Computed values

crystal  case  functional  remark  E(product) − E(empty glass) − E(free molecule) [eV]
non-crystalline GeSe  reaction Ge-Ge + CH3OH → Ge-OCH3 + H-Ge of one molecule with one Ge-Ge bond, at one 2.47 Å bond picked as typical, with the attacked Ge bonded to 2 Se and 2 Ge, and the leaving Ge to 2 Se and 2 Ge at angles of 91°, 102° and 151° to the bond  rev-vdW-DF2 on r2SCAN+rVV10 geometries  the same calculation in r2SCAN+rVV10 missed its lab check on reaction energies; a learned potential made the glass; other bonds change too  1.64
non-crystalline SnO2  reaction Sn-O + CH3OH → Sn-OCH3 + H-O of one molecule with one Sn-O bond, at one 2.13 Å bond picked as typical, with the attacked Sn bonded to 6 O, and the leaving O to 3 Sn at angles of 99° and 105° to the bond  r2SCAN on r2SCAN+rVV10 geometries  the same calculation in r2SCAN+rVV10 missed its lab check on reaction energies; a learned potential made the glass; other bonds change too; the search is unsure in glasses with a metal; the molecule falls apart with no barrier; the attacked bond doesn't fully break; includes a lasting rearrangement of the glass  2.32